First-principles data

1. CdAlAsS in R3m: PET-OMAD-S (machine-learned potential) (remark: without LO-TO splitting) ω_max(Γ) 408 cm^-1
2. ordered Ta1.5Nb0.5Cr in P4/mmm, on the lattice of Ta3NbMo2: HSE06 hybrid DFT (remark: without LO-TO splitting) ω_max(Γ) 282 cm^-1
3. V2Sn in I4/mmm, +2% biaxial strain in the (100) plane: DFT-LDA (remark: without LO-TO splitting) ω_max(Γ) 294 cm^-1
4. K2LaYO4 in P2/m, +3.38% shear strain between [010] and [001]: DFT (PBEsol) (remark: without LO-TO splitting) ω_max(Γ) 480 cm^-1